Calculated properties

- adsorbed rhenium cluster of 4 atoms on graphene, lowest-energy geometry found, no chemical reaction with the support: r2SCAN+rVV10 (remark: this method missed its lab check) E_b/n relative to isolated adatoms (positive = attractive) 3.35 eV, detachment energy of one atom to an isolated adatom 4.85 eV, energy per metal atom referenced to the bulk phase of the metal 4.39 eV, average energy per atom needed to remove all atoms of the cluster from the surface to vacuum as free atoms 3.57 eV, fragmentation energy, N → 2 + 2 atoms, both fragments adsorbed 4.19 eV
- Al_6 supported on single-layer h-BN, lowest-energy geometry found, no chemical reaction with the support: HSE06+D3(BJ)//r2SCAN+rVV10 (remark: the same calculation in r2SCAN+rVV10 missed its lab check) E_b/n relative to isolated adatoms (positive = attractive) 1.66 eV, average energy per atom needed to remove all atoms of the cluster from the surface to vacuum as free atoms 2.09 eV, fragmentation energy, N → 4 + 2 atoms, both fragments adsorbed 3.34 eV
- a 3-atom Ir cluster on W(110), with half a layer of O in threefold hollows (2×1), lowest form found, including any reaction with the surface: DFT (PBEsol) (remark: the same calculation in r2SCAN+rVV10 missed its lab check; may include a change of the surface itself; it reacts with the surface, and a lower structure may well be missing) E_b/n relative to isolated adatoms (positive = attractive) 0.75 eV, energy per metal atom referenced to the bulk phase of the metal 0.68 eV, average energy per atom needed to remove all atoms of the cluster from the surface to vacuum as free atoms 7.70 eV
- 6-atom copper nucleus on the clean AlN(10-10) surface, lowest-energy geometry found, no chemical reaction with the support: r2SCAN+rVV10 (remark: this method missed its lab check; the flat form isn't level) E_b/n relative to isolated adatoms (positive = attractive) 0.77 eV, detachment energy of one atom to an isolated adatom 1.03 eV, energy per metal atom referenced to the bulk phase of the metal 0.87 eV, average energy per atom needed to remove all atoms of the cluster from the surface to vacuum as free atoms 3.27 eV, fragmentation energy, N → 4 + 2 atoms, both fragments adsorbed 1.33 eV, fragmentation energy, N → 3 + 3 atoms, both fragments adsorbed 1.13 eV
- 6-atom W cluster on the Ir(111) surface, lowest-energy geometry found, no chemical reaction with the support: RPBE (remark: the same calculation in r2SCAN+rVV10 missed its lab check; a larger cell may hold a lower, longer shape) E_b/n relative to isolated adatoms (positive = attractive) 0.32 eV, detachment energy of one atom to an isolated adatom 0.54 eV, energy per metal atom referenced to the bulk phase of the metal 1.20 eV, average energy per atom needed to remove all atoms of the cluster from the surface to vacuum as free atoms 6.45 eV, fragmentation energy, N → 4 + 2 atoms, both fragments adsorbed 1.49 eV, fragmentation energy, N → 3 + 3 atoms, both fragments adsorbed 0.66 eV
- 6-atom rhodium cluster supported on bare β-Si3N4(0001), lowest-energy geometry found, no chemical reaction with the support: DFT (PBEsol) (remark: the same calculation in r2SCAN+rVV10 missed its lab check; a larger cell may hold a lower, longer shape; rests on an intact structure that is metastable against reacting with the surface; the surface is metastable, as it has a lower form) E_b/n relative to isolated adatoms (positive = attractive) 0.04 eV, detachment energy of one atom to an isolated adatom -0.12 eV, energy per metal atom referenced to the bulk phase of the metal 0.76 eV, average energy per atom needed to remove all atoms of the cluster from the surface to vacuum as free atoms 5.92 eV, fragmentation energy, N → 4 + 2 atoms, both fragments adsorbed -0.14 eV, fragmentation energy, N → 3 + 3 atoms, both fragments adsorbed -0.61 eV
- 5-atom Ta cluster on the Ti(0001) surface, lowest-energy geometry found, no chemical reaction with the support: r2SCAN+rVV10 (remark: this method missed its lab check; the slab's magnetism may be an artefact) E_b/n relative to isolated adatoms (positive = attractive) 1.16 eV, detachment energy of one atom to an isolated adatom 1.29 eV, energy per metal atom referenced to the bulk phase of the metal 1.19 eV, average energy per atom needed to remove all atoms of the cluster from the surface to vacuum as free atoms 7.11 eV, fragmentation energy, N → 3 + 2 atoms, both fragments adsorbed 1.81 eV
- 2-atom tungsten nucleus on the clean TiN(100) surface, lowest-energy geometry found, no chemical reaction with the support: DFT (PBEsol) (remark: the same calculation in r2SCAN+rVV10 missed its lab check) E_b/n relative to isolated adatoms (positive = attractive) 1.55 eV, detachment energy of one atom to an isolated adatom 3.10 eV, energy per metal atom referenced to the bulk phase of the metal 3.55 eV, average energy per atom needed to remove all atoms of the cluster from the surface to vacuum as free atoms 5.60 eV